First-principles data

a-Ga-Zn-O (cation ratio Ga:Zn = 1:2), Zn atom (bonded to 4 O; 3.58 Å from the defect) at interstitial H (charge -1; as H on metal; nearest metals Zn at 1.6 Å, Zn at 1.6 Å, Zn at 2.6 Å, Zn at 2.8 Å and Zn at 3.5 Å)
functional: r2SCAN meta-GGA
remark: not checked against measurements; a learned potential made the glass; usually not the lowest form at this charge; includes a lasting rearrangement of the glass; without the cell's charged background, about 0.2 eV higher per unit of positive charge; with the core hole its sign may differ
initial-state Zn 1s core-level shift (CLS) from the mean Zn binding energy in the defect-free film: 0.03 eV
defect-induced initial-state shift in the Zn 1s binding energy of the same atom: -0.05 eV

gaseous SnHI⁻, doublet, anion of: hydridoiodotin
functional: ωB97X-D3(BJ)
Sn–H distance: 1.788 Å
Sn–I distance: 2.833 Å
H–Sn–I angle: 92 degrees

hydrogenated amorphous silicon carbonitride (SiCN:H) with 39% H (modelled as Si36N22C28H54), reaction Si-H + H2S → Si-SH + H2 of one molecule with one Si-H bond, at one 1.5 Å bond picked as typical, with the attacked Si bonded to 1 H, 1 N and 2 C, and the leaving H to 1 Si, with the molecule beside it, before it reacts
functional: r2SCAN+rVV10
remark: the glass is a bond-switching model
separation between the Si under attack and the departing H: 1.50 Å
internuclear distance r between the attacked silicon and the sulfur of the attacking molecule: 4.67 Å
r(S_mol···H_transferred): 1.35 Å
H–H distance between the leaving and transferred atoms: 2.69 Å

reaction Ir(MeCp)(cod)* + H* → Ir(cod)* + MeCpH* on Ir(211), MeCpH: 1-methylcyclopentadiene, cod: 1,5-cyclooctadiene
functional: r2SCAN+rVV10//rev-vdW-DF2
remark: this method puts whole depositions too far uphill
reaction energy at infinite separation of the adsorbed species: -1.30 eV

pristine rutile SnO2(110), etch step Cl2(g) → Cl (on 1 O) + Cl (on 1 Sn) (Cl2 breaking its Cl-Cl bond), simulation cell of 1.29 nm²
functional: HSE06-D3(BJ)//r2SCAN+rVV10
remark: not checked against measurements; sensitive to the slab's thickness
Ea (from the adsorbed state): 0.22 eV
saddle-point energy relative to the separated-reactant asymptote: -0.50 eV
reverse barrier: 0.94 eV

gaseous Sn(SiCl3)Cl3⁻, doublet, anion of: trichloro(trichlorosilyl)tin
functional: ωB97X-D3(BJ)
max. bond angle Cl-Sn-Si: 162 degrees

2H-aluminum nitride, rhenium atom occupying an aluminum lattice site
functional: HSE06 hybrid DFT
remark: spin-orbit coupling matters here, and is left out; less sure for a partly filled d or f shell; a charge may not be stable; the host's gap may be too narrow
transition level (3+/4+) above Ev: 0.13 eV
transition level (3+/4+) below Ec: 5.47 eV

amorphous In-Ga-Zn oxide (In:Ga:Zn = 1:2:1), In atom (neighbours O at 2.11, 2.12, 2.16, 2.16 and 2.21 Å; nearest metal Zn at 3.12 Å; 3.65 Å from the defect) at an O vacancy holding one H (charge 0; as H on metal; the missing O was bonded to 3 In and 1 Ga; nearest metals Ga at 2.2 Å, In at 2.4 Å, In at 2.5 Å, In at 2.6 Å and Zn at 3.1 Å)
functional: r2SCAN meta-GGA
remark: a learned potential made the glass; it may ionize in a larger cell; this form is never the stable one in HSE06
s-orbital spin population in the atom's PAW sphere: 0.003 electrons
p-orbital spin population in the atom's PAW sphere: 0.000 electrons
d contribution to the atomic spin moment inside the PAW sphere: 0.000 electrons

reaction WOCl4(g) + 5/2 Si2H6(g) → WSi2(s) + 2 SiCl2(g) + SiO(g) + 15/2 H2(g)
functional: optB88-vdW//rev-vdW-DF2
remark: this method missed its lab check, putting depositions too far uphill
E_elec(products) − E_elec(reactants): 1.18 eV
free energy of reaction, ΔGr, at 200 °C and a partial pressure of 1 bar for each gas: -3.12 eV
free energy of reaction, ΔGr, at 300 °C and a partial pressure of 1 bar for each gas: -3.92 eV
free energy of reaction, ΔGr, at 400 °C and a partial pressure of 1 bar for each gas: -4.73 eV

a shorted capacitor of polar (Pca21) Hf0.5Zr0.5O2 (111) between Ru(0001) electrodes, 6 cation planes thick, ordered alloy, hcp Ru strained to fit the film, abrupt single-domain model, polarization counted from cubic fluorite, with Nb in place of all the outermost cations and 1/2 O added for each outermost cation at its top interface, polarized away from the top interface
functional: r2SCAN+rVV10
remark: the same calculation in HSE06 missed its lab check
electron Schottky barrier height with polarization pointing away from the interface: 1.38 eV
n-type SBH (polarization into the interface): 2.03 eV
hole Schottky barrier height with polarization pointing away from the interface: 3.19 eV
φBp at the interface where P points from the film into the electrode: 2.53 eV

a free-standing (011) film of 16 cation layers cut from polar orthorhombic (Pca21) ZrO2, polar axis c, bare, faces named by its polarization as cut
functional: r2SCAN+rVV10
remark: not checked against measurements; the film left that phase as it relaxed, and what it became depends on the search
bond length averaged over cation layer 7 counting inward from the face toward which the polarization points: 2.129 Å
bond length averaged over cation layer 8 counting inward from the face toward which the polarization points: 2.131 Å
bond length averaged over cation layer 9 counting inward from the face toward which the polarization points: 2.131 Å
bond length averaged over cation layer 10 counting inward from the face toward which the polarization points: 2.128 Å
bond length averaged over cation layer 11 counting inward from the face toward which the polarization points: 2.133 Å
bond length averaged over cation layer 12 counting inward from the face toward which the polarization points: 2.127 Å

1T-SnS2 monolayer, free-standing, with adjacent upper-face and lower-face S vacancies at minimum separation and one In atom
functional: r2SCAN+rVV10
remark: this method missed its lab check
Eb at the lowest-energy site, relative to the free atom (positive = bound): 2.38 eV
energy of the transition state for crossing the sheet, with the free atom as zero: -0.85 eV
energy change on moving one In atom from the bulk to its most stable site: 0.26 eV
ETS for penetration vs. bulk In: 1.80 eV
energy relative to an adatom on the pristine sheet at its deepest site: -0.11 eV
ΔETS for passing through the sheet (ref. adatom on pristine sheet): 1.43 eV

wet-etch reaction in which aqueous HF2⁻ breaks the Si-Si bond of silicon modeled as a Si(OH)3-SiH3 cluster, 1 M etchant, 2 more waters treated explicitly, associative channel
functional: ωB97M-V/SMD//B3LYP-D4
remark: this method missed its lab check
ΔG(separated reactants → reactant complex) at 25 °C: 5.7 kJ/mol
ΔG‡(TS1) vs. separated reactants (Si–F formation, 25 °C): 46.3 kJ/mol
relative Gibbs energy of the intermediate adduct (25 °C, separated reactants taken as zero): 25.4 kJ/mol
ΔG(separated reactants → TS2) at 25 °C (H transfer with Si–Si bond breaking): 49.3 kJ/mol
product-complex free energy at 25 °C, referenced to the free reactants: -113.5 kJ/mol

amorphous HfO2 with 6.7 OH per nm², reaction O-H* + MoCl5 → O-MoCl4* + HCl, 1.19 nm² cell
functional: rev-vdW-DF2//r2SCAN+rVV10
remark: r2SCAN+rVV10 missed its lab check on barriers; includes a rearrangement of the surface; one patch of a glass that a learned potential made; the saddle may be that of another motion
activation barrier relative to the adsorbed state: 0.82 eV

gas-phase reaction La(NEt2)3 → LaH(NEt2)2 + EtN=CHMe
functional: r2SCAN-D4//PBE0-D3(BJ)
remark: not checked against measurements
298 K reaction enthalpy: 176.8 kJ/mol

(allyl)(cyclopentadienyl)palladium adsorbed on α-cristobalite SiO2(101) with 4.9 single silanols per nm², coverage 0.61 per nm², intact
functional: ωB97M-V//r2SCAN+rVV10
remark: the same calculation in r2SCAN+rVV10 missed its lab check
energy of adsorption, negative when adsorption is favorable: -0.79 eV